Mg₃HgS₄ in P4̄3m, at 1 GPa; r2SCAN; lattice constant a 5.689 Å; density 3.624 g/cm³; mean distance to the nearest neighbour 2.449 Å; shortest distance from Hg to its first shell of neighbours 2.556 Å; longest distance from Hg to its first shell of neighbours 2.556 Å; change in volume -1.588 %
Y₂FeZnC in P4/mmm, +3.6% uniaxial strain along [110]; r2SCAN; lattice constant a 5.001 Å; lattice constant c 3.628 Å; density 5.700 g/cm³; mean distance to the nearest neighbour 2.344 Å; shortest distance from Fe to its first shell of neighbours 1.814 Å; longest distance from Fe to its first shell of neighbours 1.814 Å
CaBi2O6 in P-31m; HSE06; lattice constant a 5.503 Å; lattice constant c 5.043 Å; density 6.955 g/cm³; mean distance to the nearest neighbour 2.131 Å; shortest distance from Ca to its first shell of neighbours 2.427 Å; longest distance from Ca to its first shell of neighbours 2.427 Å
Al₄TeSeS₂ in R3m, at 2 GPa; r2SCAN+D3(BJ); lattice constant a 3.700 Å; lattice constant c 47.36 Å; density 3.360 g/cm³; mean distance to the nearest neighbour 2.416 Å; shortest distance from Se to its first shell of neighbours 2.424 Å; longest distance from Se to its first shell of neighbours 2.424 Å
InAlBP₃ in Cm, +1.2% uniaxial strain along [010]; PBEsol; lattice constant a 12.38 Å; lattice constant b 3.699 Å; lattice constant c 5.385 Å; density 3.666 g/cm³; mean distance to the nearest neighbour 2.147 Å; shortest distance from Al to its first shell of neighbours 2.346 Å
B19 MoRh in Pmma; PBEsol; lattice constant a 4.381 Å; lattice constant b 2.721 Å; lattice constant c 4.780 Å; density 11.59 g/cm³; mean distance to the nearest neighbour 2.683 Å; shortest distance from Rh to its first shell of neighbours 2.683 Å
LiCuHfBr6 in R3; r2SCAN+D3(BJ); lattice constant a 6.665 Å; lattice constant c 18.81 Å; density 5.014 g/cm³; mean distance to the nearest neighbour 2.478 Å; shortest distance from Hf to its first shell of neighbours 2.544 Å; longest distance from Hf to its first shell of neighbours 2.703 Å
Cs₂GeCl₅I in I4mm, +1.5% biaxial strain in the (110) plane; r2SCAN; lattice constant a 7.716 Å; lattice constant c 10.26 Å; density 3.496 g/cm³; mean distance to the nearest neighbour 2.680 Å; shortest distance from Cl to its first shell of neighbours 2.294 Å; longest distance from Cl to its first shell of neighbours 2.338 Å